First-principles data

With PBEsol on HSE06 geometries, we obtain for a substitutional gold atom complexed with a substitutional indium atom (AuSi–InSi) in elemental silicon (Si) (charge 0, spin 1, about C3v symmetry, nucleus: Si with 4 Si at 2.35 to 2.36 Å, 7.73 Å from the atom with the most spin, mean of 6 alike) (remark: the ground state is unsure) a N↑ − N↓ in the atom's Voronoi cell of 0.013 electrons.
Calculations on a scandium substitutional on hafnium complexed with a titanium substitutional on hafnium (ScHf–TiHf) in o-hafnium(IV) oxide [#29] (charge 0, spin 1/2, about C1 symmetry, nucleus: Ti with 7 O at 1.98 to 2.28 Å, part of the defect, 2.03 Å from the atom with the most spin) with HSE06 hybrid DFT (remark: a lower, rearranged state exists; the electron may be partly the host's own) yield a N↑ − N↓ in the atom's Voronoi cell of -0.033 electrons, a l = 0 projected spin population in the atom's PAW sphere of -0.002 electrons, a p-orbital spin population in the atom's PAW sphere of -0.003 electrons and a d-projected spin magnetization within the atom's PAW sphere of -0.032 electrons.
With PBEsol on HSE06 geometries, we obtain for a hafnium substitutional on lanthanum complexed with an oxygen vacancy defect (HfLa–VO) in A-type lanthanum sesquioxide (charge 0, spin 1/2, on the O site with 4 La at a mean 2.39 Å, about Cs symmetry, nucleus: Hf with 4 O at 2.04 to 2.19 Å, part of the defect, 3.49 Å from the atom with the most spin) (remark: this charge is never the stable one) a N↑ − N↓ in the atom's Voronoi cell of 0.100 electrons.
Calculations on a vanadium substitutional on silicon complexed with a fluorine interstitial in 4H-carborundum (4H polytype, charge +1, spin 1/2, on the quasi-cubic site of Si, about C1 symmetry, nucleus: Si with 4 C at 1.82 to 1.97 Å and 1 V at 2.57 Å, 2.57 Å from the atom with the most spin) with PBEsol on HSE06 geometries yield a N↑ − N↓ in the atom's Voronoi cell of 0.024 electrons.